Calculated properties

zinc-blende InAs (F-43m) was studied in r2SCAN+rVV10, where its net magnetic moment equals 0.0 μB/atom.
Within r2SCAN+U, monoclinic WO3 (C2/m) is found to have a net magnetic moment of 0.0 μB/atom.
Rb2BiF5 (P4/mmm) was studied in DFT (r2SCAN), where its net magnetic moment equals 0.0 μB/atom.
tetragonal (NF4)(HF2) (I-4m2) was studied in r2SCAN+D4, where its net magnetic moment equals 0.0 μB/atom.
Within DFT (r2SCAN), Ra2TiO4 (C2/m) is found to have a net magnetic moment of 0.0 μB/atom.
Within DFT (r2SCAN), orthorhombic BiAsO4 (Pmn21) is found to have a net magnetic moment of 0.0 μB/atom.
hexagonal BaCuAs (P63/mmc) was studied in r2SCANh, where its net magnetic moment equals 0.0 μB/atom.
beta1-NiZn was studied in BEEF-vdW, where its net magnetic moment equals 0.0 μB/atom.
Within DFT (r2SCAN), monoclinic LaBiWO6 (Pc) is found to have a net magnetic moment of 0.0 μB/atom.
KVMoO6 (Cm) was studied in DFT (r2SCAN), where its net magnetic moment equals 0.0 μB/atom.
trigonal SbTeCl (P3m1) was studied in r2SCAN+rVV10, where its net magnetic moment equals 0.0 μB/atom.
Within DFT (r2SCAN), MgAg2 (Cmcm) is found to have a net magnetic moment of 0.0 μB/atom.
rhombohedral Lu2BiSbS6 (R3) was studied in r2SCAN+D4, where its net magnetic moment equals 0.0 μB/atom.
Within r2SCAN+rVV10, cubic ZrP (Fm-3m) is found to have a net magnetic moment of 0.0 μB/atom.
orthorhombic AgZnAl (Ama2) was studied in DFT (r2SCAN), where its net magnetic moment equals 0.0 μB/atom.
tetragonal Ag4CuI4Br (I4) was studied in r2SCAN+rVV10, where its net magnetic moment equals 0.0 μB/atom.
Within r2SCAN+rVV10, FeIn2GaSe4 (P1) is found to have a net magnetic moment of 0.0 μB/atom.
Within rev-vdW-DF2, orthorhombic SnCl2F2 (Immm) is found to have a net magnetic moment of 0.0 μB/atom.
Within DFT (r2SCAN), LiInS2 (Cmmm) is found to have a net magnetic moment of 0.0 μB/atom.
trigonal AlSiTe3 (P-31m) was studied in r2SCAN+rVV10, where its net magnetic moment equals 0.0 μB/atom.
ilmenite-type TiSnO3 (R-3) was studied in optB86b-vdW, where its net magnetic moment equals 0.0 μB/atom.
Within DFT (r2SCAN), hexagonal TmRu3B2 (P6/mmm) (remark: 4f moments left out) is found to have a net magnetic moment of 0.0 μB/atom.
Within DFT (r2SCAN), SrAlHO2 (Ima2) is found to have a net magnetic moment of 0.0 μB/atom.
tetragonal PbThSe (I4/mmm) was studied in DFT (r2SCAN), where its net magnetic moment equals 0.0 μB/atom.